First-principles data

| Formula | Symmetry | Case | Method | Remark | Relaxed ΔW$_{sep}$ per Mg atom (bulk-to-surface E$_{seg}$, negative if embrittling) [eV] | Change in relaxed work of separation ΔW$_{sep}$/W$_{sep}$,0 relative to the pure crystal [%] |
|---|---|---|---|---|---|---|
| Al | Fm$\bar{3}$m | brittle cleavage along a (111) sheet of Mg solutes occupying Al lattice sites, 3.63 Mg per nm² or 1 per 4 primitive cells of the plane, neutral cell, cut between atomic planes 2.30 Å apart | r2SCAN | this method missed its lab check | -0.31 | -9.7 |